## Al3Ru2 in No. 139, vacancy-mediated Y diffusion, on the Al sublattice, in a pair with one Al vacancy
PBEsol on r²SCAN geometries results
remark: not checked against measurements
vacancy–solute binding energy, positive for attraction: 0.38 eV

## Ta2C in P-3m1, Nb migration by the vacancy mechanism, on Ta's site, paired with a vacancy of Ta
RPBE on r²SCAN geometries results
remark: not checked against measurements
vacancy–solute binding energy, positive for attraction: 0.06 eV

## HfB2 in No. 191, vacancy-mediated Os diffusion, on the Hf sublattice, in a pair with one Hf vacancy
r²SCAN results
remark: not checked against measurements; may not be converged with the cell's size
vacancy–solute binding energy, positive for attraction: 0.85 eV

## AlIr in No. 221, vacancy-mediated Ge diffusion, on the Ir sublattice, in a pair with one Ir vacancy
r²SCAN results
remark: not checked against measurements; the ideal crystal is unstable in this method
vacancy–solute binding energy, positive for attraction: 0.07 eV

## NiSi in No. 62, vacancy-mediated Ir diffusion, at a Ni lattice site with a paired Ni vacancy, cell axes ordered b < a < c
optB86b-vdW on r²SCAN geometries results
remark: not checked against measurements
vacancy–solute binding energy, positive for attraction: 0.10 eV

## ZrN in No. 225, vacancy-mediated Ge diffusion, on the N sublattice, in a pair with one N vacancy
PBEsol on r²SCAN geometries results
remark: not checked against measurements
vacancy–solute binding energy, positive for attraction: 0.14 eV

## NiAl in Pm-3m, Sc migration by the vacancy mechanism, on Al's site, paired with a vacancy of Al
PBEsol on r²SCAN geometries results
remark: not checked against measurements; in the lowest pair an atom of Ni has filled the Al vacancy and left its own site empty
vacancy–solute binding energy, positive for attraction: 0.31 eV

## Al2Pt in No. 225, vacancy-mediated Nb diffusion, on the Al sublattice, in a pair with one Al vacancy
r²SCAN results
remark: not checked against measurements
vacancy–solute binding energy, positive for attraction: 0.13 eV